DFT results

At the r2SCAN level, intermetallic IrZn3 (P63/mmc, #194) shows an ε2^inter(0.5 eV) of 93, an ε2^inter(0.75 eV) of 45, an ε2^inter(1 eV) of 27, an ε2^inter(1.25 eV) of 28, an ε2^inter(1.5 eV) of 19 and an ε2^inter(2 eV) of 13. At the r2SCAN level, RbC2O2 (C2/m, #12) shows an average electron effective mass of 5.50 mₑ. At the r2SCAN+U level, Li4CoCr3O8 (P2/m) shows an avg. Bader vol. (Li) of 2.9 Å3, an avg. Bader vol. (Co) of 7.2 Å3, an avg. Bader vol. (Cr) of 7.4 Å3 and an avg. Bader vol. (O) of 11.9 Å3. According to r2SCAN, intermetallic YAl (Cmcm, #63) has a bulk modulus of 64 GPa. At the r2SCAN+rVV10 level, the mercury gallium bromide HgGa2Br8 (C2/c, #15) shows a nearest-neighbour bond length d(Ga–Br) of 2.29 Å and a nearest-neighbour bond length d(Hg–Br) of 2.74 Å. At the r2SCAN+rVV10 level, Mo3Te2Se4 (P3m1, #156) shows an average electron effective mass of 0.75 mₑ. At the r2SCAN level, NpPO4 (P21/c, #14) shows an atomic volume of 12.5 A^3/atom. At the r2SCAN+rVV10 level, RhSCl (P3m1) shows an in-plane electron effective mass m*ab of 1.4 mₑ and a me* along c of 1.4 mₑ.